DFT results

BOC(CH$_{3}$)(CHC(CH$_{3}$)(O))* → acac* + B* on the Pt(111) surface, acac: acetylacetonate
functional: harmonic transition-state theory on RPBE//rev-vdW-DF2
log10 of the forward rate coefficient in s⁻¹ at 200 °C: -2.0
log10 of the forward rate coefficient in s⁻¹ at 300 °C: 0.7
log10 of the forward rate coefficient in s⁻¹ at 400 °C: 2.6
log10 of the reverse rate constant in s⁻¹ at 300 °C, per site at unit coverages: 13.1